When Hf on Al's site next to Sc on Al's site in wurtzite AlN (P63mc) (charge 0, spin 1/2, about C1 symmetry, nucleus: N with 3 Al at 1.87 to 1.90 Å and 1 Hf at 2.09 Å, 4.88 Å from the atom with the most spin) is calculated with r²SCAN on HSE06 geometries, the quadrupole coupling eQVzz/h of ¹⁴N is -0.90 MHz and the net spin on the atom (in its Voronoi cell) is 0.032 electrons.
We ran BEEF-vdW on rev-vdW-DF2 geometries on an ordered monolayer of the phosphonic acid C12H11O3P (R-PO(OH)2 → RPO3H* + ½ H2, R = biphenyl-4-yl) on bare (0001)-oriented ruthenium surface (3.97 molecules per nm², 2 per cell) (remark: this kind of calculation missed its lab check; such changes were mostly too negative) and found that its change in work function on coating is -2.24 eV.
We ran ωB97M-V/SMD//B3LYP-D4 with no outer waters on the displacement of 2 H2O from aqueous [Hg(C3H3O4)(OH)(H2O)2] by C3H2O4²⁻ to form [Hg(C3H2O4)2(H2O)]²⁻ (ligand, in any protonation state: malonate) (remark: this method missed its lab check; the method's mean absolute error on like measurements is 9.3 log units) and found that its log10 of the binding constant at 25 °C is 8.1 and its standard Gibbs energy of reaction at 25 °C is -46.0 kJ/mol.
When an O atom (bonded to 1 H at 0.97 Å and 2 Si at 1.77 to 1.80 Å; bonded to the added H; 0.9 Å into the amorphous SiO2 from the interface at the Si face (0001) of 4H-SiC) at interstitial H (charge +1; 1.4 Å into the amorphous SiO2 from the interface at the Si face (0001) of 4H-SiC) in a stack of nitrided SiO2 on the polar faces of 4H-SiC is calculated with HSE06 (remark: one small model of the interface), the intrinsic-atomic-orbital (IAO) charge of O (ground state) is -0.73 e.